Calculated properties

Q: What does HSE06 give for Mg2CdO3 (No. 9)?
A: The computed maximum gap around the Fermi energy is 3.216 eV and the computed energy separation between the highest filled and lowest empty states is 3.216 eV.

Task: estimate the r2SCAN+rVV10 result for the (11-20) surface plane of SrGaSi (No. 187) (22.9 Å thick film).
Answer: electron work function 3.78 eV

Task: estimate the AM05 result for a Ge-for-Nb substitution in NbAu2 (No. 191) (1 of 9 replaced).
Answer: density of electronic states g(E) within roughly 0.4 eV on either side of the Fermi level 0.468 states/eV per atom

Task: estimate the r2SCAN+rVV10 result for a Zn-for-Ga substitution (site 4 of 4) in HgGa4Sb4Se (No. 160) (1 of 16 replaced).
Answer: computed energy separation between the highest filled and lowest empty states 0.000 eV

Task: estimate the PBEsol result for the (001) surface of Sc2TiMnSi2 (P-4m2) (21.1 Å film).
Answer: density of electronic states g(E) within roughly 0.2 eV on either side of the Fermi level 0.877 states/eV per atom, spin polarisation of the electronic states near the Fermi level -8.22 % and highest spin moment of any atom 1.588 μB

Task: estimate the HSE06 result for Mg3CdS4 (No. 215).
Answer: modulus of rigidity (Hill average) 20.43 GPa, Hill-averaged Young's modulus 54.98 GPa, ΔH_mix relative to CdS (F-43m) and MgS (F-43m) -0.115 meV atom⁻¹, Poisson's ratio (Voigt–Reuss–Hill average) 0.345, speed of sound (longitudinal, polycrystalline) 5.572 km/s and speed of sound (shear waves, polycrystal) 2.708 km/s

Q: What does WC give for the (010) surface plane of Cs2SrZn2Se4 (No. 12) (6.3 Å thick film) (remark: doubtful: it includes the strain energy of another functional's geometry)?
A: The E_surf is 0.53 J/m².

Task: estimate the LDA result for the (010) surface plane of Hf2NiP (No. 11) (3.6 Å thick film) (remark: doubtful: it includes the strain energy of another functional's geometry).
Answer: E_surf 2.71 J/m²